formula; space group; case; method; remark; surface energy [J/m²]
tetragonal TiVAl2; I4/mmm, no. 139; (100) facet, 11.6 Å slab; GGA-PBEsol; -; 1.94
tetragonal ScZr4Cu; P4/mmm, no. 123; (101) facet, 12.3 Å slab; HSE06; doubtful: it includes the strain energy of another functional's geometry; 1.74